Calculated properties

Formula & Functional & Result \\
\hline
N hopping along Si⁰-Si³⁺-S(for O) at a Si(110)/SiO2 interface, model A (entry 43: Si-Si 2.37 Å, Si-O-Si 145°) at -1.2% strain & PET-MAD (a learned potential) & net energy change on hopping 1.78 eV; diffusion barrier 2.51 eV \\
O/Pt(1 ML)/Ir(111) (ε = +2%) & PET-MAD (a learned potential) & adsorption energy of atomic oxygen at 1/4 monolayer coverage -1.87 eV; differential adsorption energy of oxygen on going from 1/4 to 1/2 monolayer -1.24 eV; E_ads(O) from 1/2 to 1 ML -0.0408 eV; wavenumber of the perpendicular mode of adsorbed O at 1/4 ML 446 cm⁻¹ \\
gallium hopping along O-Si⁴⁺-O at the -1.2%-strained Si(110)/SiO2 interface (model A, around site 17, Si-O-Si bond angles of 135° and 117°) & PET-MAD (a learned potential) & ΔEf referenced to the same atom in the Si crystal 3.91 eV; net energy change on hopping 0.772 eV \\
Σ11(332) GB in Cu with interstitial C at site 1 and substitutional C at the expanded site & PET-MAD (a learned potential) & ΔE_seg per defect -1.12 eV; EGB -0.434 J/m^2; excess free volume 0.764 Å \\